First-principles data

Within RPBE-D3//r2SCAN+rVV10, HBr precursor or reactant on an unpassivated monoclinic ZrO₂(1̄11) surface (coverage 0.75 per nm², intact) (remark: not checked against measurements; at best metastable, as a reacted form is lower in r2SCAN+rVV10) is found to have an adsorbate binding energy E_b (more negative = stronger binding) of -0.33 eV.
Ti(OiPr)4 adsorbed on 4H-SiC(0001), with one H on each top Si atom (coverage 0.64 per nm², intact) was studied in r2SCAN+rVV10 (remark: not checked against measurements), where its adsorbate binding energy E_b (more negative = stronger binding) equals -0.74 eV.
Within rev-vdW-DF2//r2SCAN+rVV10, HfCp(NMe2)3 adsorbed on a free monolayer of MoS2, with one top S in 16 missing (coverage 0.72 per nm², intact) (remark: not checked against measurements; the gap nearly closes, so it's sensitive to the cell and method) is found to have an adsorbate binding energy E_b (more negative = stronger binding) of -0.81 eV.
CH₄(ads) on Ir(111) was studied in RPBE//rev-vdW-DF2 (remark: the same calculation in rev-vdW-DF2 missed its lab check), where its adsorption energy ΔE_ads (exothermic negative) equals 0.09 eV.
Within RPBE//rev-vdW-DF2, BH₃(ads) on Ru(0001) (remark: the same calculation in rev-vdW-DF2 missed its lab check) is found to have an adsorption energy ΔE_ads (exothermic negative) of -2.37 eV.
SiHF₃(ads) on Mo(110) was studied in rev-vdW-DF2 (remark: this method missed its lab check; some starts fell apart, so it may be short-lived), where its adsorption energy ΔE_ads (exothermic negative) equals -0.22 eV and its E_form (ref. HF(g), SiH₄(g), H₂(g)) equals -4.13 eV.
Within RPBE-D3//r2SCAN+rVV10, hydroxylated α-Al₂O₃(0001) (15.3 bridging OH per nm²) with adsorbed InCl₃ (coverage 0.73 per nm², intact) (remark: not checked against measurements; counts from the monomer, though the vapour can be largely dimers) is found to have an adsorbate binding energy E_b (more negative = stronger binding) of -2.03 eV.
PCl₃ adsorbed on the clean, buckled-dimer Si(100)-p(2×2) surface (coverage 0.85 per nm², intact) was studied in RPBE-D3//r2SCAN+rVV10 (remark: the same calculation in r2SCAN+rVV10 missed its lab check; at best metastable, as a reacted form is lower in r2SCAN+rVV10), where its adsorbate binding energy E_b (more negative = stronger binding) equals -0.86 eV.
Within r2SCAN+rVV10, AlMe2Cl adsorbed on aminated monoclinic HfO2(001), with 3.8 bridging NH2 and 3.8 bridging OH per nm² (coverage 0.95 per nm², intact) (remark: not checked against measurements; counts from the monomer, though the vapour can be largely dimers; the surface is metastable, as it has a lower form) is found to have an adsorbate binding energy E_b (more negative = stronger binding) of -2.10 eV.
Within vdW-DF2, atomic O adsorbed on bare CoSi2(111), ending in a Si-Co-Si trilayer (coverage 0.91 per nm²) (remark: not checked against measurements; a bond of the surface opens) is found to have an adsorbate binding energy E_b (more negative = stronger binding) of -5.46 eV and a binding energy relative to ½ O₂ (negative = more stable than ½ O₂) of -2.76 eV.
Within ωB97M-V//r2SCAN+rVV10, InI₃ on α-cristobalite SiO₂(101) with 4.9 single silanols per nm² (coverage 0.61 per nm², intact) (remark: the same calculation in r2SCAN+rVV10 missed its lab check; counts from the monomer, though the vapour can be largely dimers) is found to have an adsorbate binding energy E_b (more negative = stronger binding) of -1.22 eV.
Within RPBE//rev-vdW-DF2, HI on oxygen-covered, Al-terminated θ-CuAl₂(001) (O coverage 13.7 nm⁻²) (1.46 nm² cell) (remark: the same calculation in rev-vdW-DF2 missed its lab check on clean surfaces; the surface itself rearranges; the layer rearranges into a lower form than its reference; an adsorbed state may be short-lived; the layer has a lower arrangement that the search missed; may include a further rebuilding of the surface) is found to have an adsorption energy ΔE_ads (exothermic negative) of 0.81 eV.
Within HSE06-D3//r2SCAN+rVV10, SiH3(NMe2) adsorbed on a free monolayer of WS2 (coverage 0.72 per nm², intact) (remark: not checked against measurements) is found to have an adsorbate binding energy E_b (more negative = stronger binding) of -0.66 eV.
Si(nPr)Cl3 adsorbed on bare TiN(100) (coverage 0.86 per nm², intact) was studied in rev-vdW-DF2 (remark: the same calculation in r2SCAN+rVV10 missed its lab check; at best metastable, as a reacted form is lower in r2SCAN+rVV10; a bond of the surface opens), where its adsorbate binding energy E_b (more negative = stronger binding) equals -1.64 eV.
Within rev-vdW-DF2//r2SCAN+rVV10, CO₂ adsorbate on a clean bixbyite In₂O₃(111) slab (coverage 0.56 per nm², intact) is found to have an adsorbate binding energy E_b (more negative = stronger binding) of -0.50 eV.
TiCl4 adsorbed on AlN(0001), with NH2 on three in four of the top Al atoms and NH3 on the rest (coverage 1.00 per nm², intact) was studied in RPA+rSE@PBEsol//r2SCAN+rVV10 (remark: not checked against measurements; the slab has an unscreened polarization field), where its adsorbate binding energy E_b (more negative = stronger binding) equals -0.51 eV.
Cr(CO)6 adsorbed on bare Ge(100), with buckled dimers (p(2×2)) (coverage 0.78 per nm², intact) was studied in RPBE-D3//r2SCAN+rVV10 (remark: the same calculation in r2SCAN+rVV10 missed its lab check), where its adsorbate binding energy E_b (more negative = stronger binding) equals -0.43 eV.
Within r2SCAN+rVV10//rev-vdW-DF2, BH₂OCH(CH₂N(CH₃)₂)(CH₃) on Ni(111) (remark: the same calculation in rev-vdW-DF2 missed its lab check) is found to have an adsorption energy ΔE_ads (exothermic negative) of -2.09 eV and a ΔE_form against gas-phase BH₃, H₂O, CH₄, NH₃ and H₂ of 1.08 eV.
ZrCl₄ adsorption on clean P6_3mc ZnO(101̄0) (coverage 0.75 per nm², intact) was studied in r2SCAN+rVV10 (remark: not checked against measurements), where its adsorbate binding energy E_b (more negative = stronger binding) equals -4.12 eV.
WF₆ adsorbate on hydroxylated rutile SnO₂(110) with surface densities of 4.7 nm⁻² terminal OH and 4.7 nm⁻² bridging OH (coverage 0.78 per nm², intact) was studied in ωB97M-V//r2SCAN+rVV10 (remark: not checked against measurements; depends on the slab's thickness), where its adsorbate binding energy E_b (more negative = stronger binding) equals -0.63 eV.
surface-bound Mo(PF₃)₆ on silicon-terminated tetragonal MoSi₂(112) was studied in optB88-vdW//rev-vdW-DF2 (remark: the same calculation in rev-vdW-DF2 missed its lab check), where its adsorption energy ΔE_ads (exothermic negative) equals -0.73 eV and its formation energy relative to Mo(s), HF(g), PH₃(g) and H₂(g) equals -13.13 eV.
GeH₄ adsorbed on the chlorine-terminated Si₀.₅Ge₀.₅(100) surface with a (2×1) dimer reconstruction and a single Cl on each dimer atom (coverage 0.82 per nm², intact) was studied in ωB97M-V//r2SCAN+rVV10 (remark: not checked against measurements; one random arrangement of the alloy), where its adsorbate binding energy E_b (more negative = stronger binding) equals -0.16 eV.
Within r2SCAN+rVV10//rev-vdW-DF2, HiPr-amd adsorbed on Co(0001) (HiPr-amd: N,N'-diisopropylacetamidine) (remark: the same calculation in rev-vdW-DF2 missed its lab check) is found to have an adsorption energy ΔE_ads (exothermic negative) of -1.58 eV and an E_form (ref. CH₄(g), NH₃(g), H₂(g)) of 6.02 eV.
Within ωB97M-V//r2SCAN+rVV10, SiMe2(NMe2)2 adsorbed on amorphous InGaZnO4 with 6.9 OH per nm² (coverage 0.86 per nm², intact) (remark: not checked against measurements; one small patch, and a learned potential made the glass; the surface is metastable, as it has a lower form; a bond of the surface opens) is found to have an adsorbate binding energy E_b (more negative = stronger binding) of -1.25 eV.